MoZr$_{3}$N$_{4}$ in P$\bar{6}$m2 by PET-OMAD-S (machine-learned potential) => lowest optical-branch frequency at the BZ center (negative for an imaginary mode) 101.4 cm^-1